DFT results

1. orthorhombic NH4LiZnBr4 (Pna21): r2SCAN density-of-states mass of the electrons 0.43 mₑ, density-of-states mass of the holes 5.41 mₑ, electrons' least distance to the next band, among the states near their edge 0.70 eV, electron mass in the lightest direction 0.43 mₑ, electron mass in the heaviest direction 0.44 mₑ, distance from the electrons' edge to the other spin's 0.00 eV
2. monoclinic CuBS2 (Cc): AMSET (on r2SCAN's bands) mobility of electrons in the photodiode 48.3 cm²/(V s), mobility of holes in the photodiode 36.8 cm²/(V s)
3. hexagonal Rb2Te2 (P63/mmc): HSE06 theoretical least direct gap 1.59 eV, theoretical band gap with spin-orbit coupling 1.31 eV
4. trigonal AgCuSc2Te4 (P3m1): HSE06 theoretical band gap 0.96 eV